Q: What does dielectric-dependent range-separated hybrid r2SCAN give for Al_Sn point defect in unsupported puckered 2D SnSe (remark: the same atoms are lower as another defect; such values missed their lab check)?
A: The (0/-1) charge transition level above the VBM is 1.46 eV, the (0/-1) charge transition level below the CBM is 0.73 eV and the (0/-1) charge transition level relative to the vacuum level is -3.62 eV.

Q: What does ωB97M-V/SMD//B3LYP-D4 give for the aqueous Ga(OH)2(H2O)-NHGa(OH)2(H2O) + F⁻ reaction (Ga–N cleavage, GaN cluster model) (3 additional explicit water molecules, 1 M etchant, pathway in which the metal first binds the incoming group) (remark: this method missed its lab check; includes the metal's uptake of water; the metal may hold too few waters; forms with a further bridge, which can be much lower, were left out)?
A: The ΔE_elec of TS1 (Ga-F formation) vs. separated reactants is -65.7 kJ/mol.

Task: estimate the r2SCAN result for the (22-43) symmetric tilt boundary about the [1-100] axis in hexagonal close-packed Zr (remark: not checked against measurements; r2SCAN puts another bulk phase lower; may depend on the cell's size; the boundary is a wide layer).
Answer: work of separation into two free surfaces 3.11 J/m^2

Q: What does rev-vdW-DF2 on r2SCAN+rVV10 geometries give for one triplet O2 molecule in GeSe2 glass (most stable site in a single supercell, center 3.42 Å from the nearest unperturbed host atom, shortest guest–host distance d(O–Se) = 3.30 Å) (remark: not checked against measurements; a learned potential made the glass; the search can miss sites where the gas takes an electron or reacts)?
A: The E(host + dissolved gas) − E(host) − E(free gas) is -0.26 eV.

Task: estimate the BEEF-vdW on rev-vdW-DF2 geometries result for an ordered monolayer of the sulfonic acid C10H5F17O3S (R-SO3H → RSO3* + ½ H2, R = 1H,1H,2H,2H-perfluorodecyl) on bare Mo(110) substrate (areal density 2.86 nm⁻², 1-molecule supercell) (remark: this kind of calculation missed its lab check; such changes were mostly too negative).
Answer: work function change upon coating -1.42 eV

Task: estimate the HSE06 result for an O vacancy near the SiO2 interface on the polar faces of 4H-SiC (model 3) (5.6 Å into the amorphous SiO2 from interface 1, the Si face, (0001), of 4H-SiC against SiO2, total charge 0, reaction: Si-Si + H2 → Si-H + H-Si) (remark: one path at one site in one model; may include a change elsewhere in the stack; not checked against measurements).
Answer: forward activation energy 1.91 eV, E_a,rev 3.41 eV and ΔE = E_final − E_initial -1.49 eV

Q: What does PBEsol on HSE06 geometries give for S on O's site next to W on Hf's site in monoclinic HfO2 (P21/c) (charge +1, spin 1/2, on the O site with 4 Hf at a mean 2.20 Å, about C1 symmetry, nucleus: W with 6 O at 1.86 to 2.37 Å and 1 S at 2.27 Å, part of the defect and with the most spin) (remark: transition-metal guests' couplings missed their lab check; the orbital term is left out, and may be large; the isotropic part lacks core polarization)?
A: The ¹⁸³W anisotropic HFCC (A∥ − A_iso)/2 is 32.4 MHz.

Task: estimate the r2SCAN+rVV10 result for a loss peak (mostly the O-H stretch of OH bonded to Si; the higher in wavenumber of 2 such) in the infrared difference spectrum (after less before, reacting groups only, field normal to the surface, 20 cm-1 line width) of the step O-H* + SiMe3(OEt) → O-SiMe2(OEt)* + CH4 on amorphous SiO2 with a surface OH density of 4.1 nm⁻² (slab model with a cell area of 1.5 nm²) (remark: such values missed their lab check in r2SCAN+rVV10; one small patch, and a learned potential made the glass; the product may have lower forms).
Answer: ω_harm 3861 cm-1

Task: estimate the r2SCAN result for Ta on Nb's site in amorphous Ni60Nb40 (mean over sites) (remark: this method missed its lab check; a learned potential made the glass; only 2 sites gave a value; sites were chosen for an easy hop of the host's atom).
Answer: ΔE_a vs Nb self-diffusion, vacancy hop (barrier difference − binding) 0.13 eV

Task: estimate the r2SCAN result for B interstitial at the coincidence-site interface between θ-CuAl2(001) (Al-terminated) and WC-type TaN(0001) (Ta-terminated) (1.08 nm² of interface per solute atom, surface cell ratio 3:15, relative rotation 15°, residual TaN strain 0.1% / -3.7%) (remark: not checked against measurements; an idealized interface, with no sites tried inside the TaN; the fracture surfaces are metastable; may depend strongly on the coverage; the host has moments that may be an artifact; the conductor would break within itself first).
Answer: free-surface segregation energy from an interstitial site in bulk CuAl2 (negative if bound), solute on the TaN fracture surface -0.96 eV

Task: estimate the r2SCAN+rVV10 on rescaled rev-vdW-DF2 geometries result for substitutional Rh replacing one Si atom at a depth of 2.7 Å beneath the Si-terminated hexagonal MoSi2(10-11) surface (remark: the same calculation in rev-vdW-DF2 missed its lab check on pure metals).
Answer: energy to replace one silicon atom with rhodium using the elemental solids as reservoirs 0.97 eV and energy of segregation from the corresponding site 4.5 Å deep to this site (negative if favorable) -0.59 eV

Task: estimate the binary-encounter-Bethe (BEB) theory on G0W0 levels//ωB97X-D3(BJ) result for gaseous TeH(NiPr2) (name: (diisopropylamido)hydridotellurium) (remark: not checked against measurements).
Answer: electron energy at the peak of the ionisation cross section 68 eV

Task: estimate the HSE06 on r2SCAN geometries result for an O atom (bonded to 3 In and 1 Ga; 3.32 Å from the defect) at an O vacancy holding two H (charge +2; as one H on metal and a hydroxyl; the missing O was bonded to 2 In and 2 Ga; nearest metals Ga at 1.9 Å, In at 2.2 Å, In at 2.3 Å, Ga at 3.3 Å and Ga at 3.5 Å) in amorphous In-Ga oxide (In:Ga = 2:1) (remark: such values missed their lab check; a learned potential made the glass; the sign means little, as η is near 1).
Answer: ¹⁷O NMR quadrupolar coupling parameter C_Q 1.98 MHz

Task: estimate the r2SCAN result for an O atom (bonded to 2 In, 1 Ga and 1 Zn; 3.28 Å from the defect) at two interstitial H from a split H2 (charge 0; as one H on metal and a hydroxyl; the metals nearest to either H are Zn at 1.6 Å, Ga at 2.5 Å, Zn at 2.5 Å, Ga at 3.2 Å and In at 3.7 Å) in amorphous InGaZnO4 of low density (4.75 g/cm³) (remark: such values missed their lab check; a learned potential made the glass).
Answer: ¹⁷O NMR quadrupolar coupling parameter C_Q -3.69 MHz and asymmetry parameter of the nuclear quadrupole interaction 0.55

Q: What does HSE06 give for Mg on In's site next to a vacancy of P in zinc-blende InP (F-43m) (charge +1, spin 1/2, about C3v symmetry, nucleus: P with 4 In at 2.52 to 2.59 Å, 2.52 Å from the atom with the most spin, mean of 6 alike) (remark: this charge is never the stable one; the isotropic part lacks core polarization)?
A: The ³¹P Fermi contact hyperfine constant is 12.2 MHz and the dipolar ³¹P hyperfine coupling T (A∥ = A_iso + 2T) is 5.19 MHz.

Q: What does ωB97M-V//ωB97X-D3(BJ) give for the gas-phase dissociation SeMe(OtBu)⁻ → SeMe + OtBu⁻ (remark: not checked against measurements)?
A: The D(0 K) is 0.84 eV.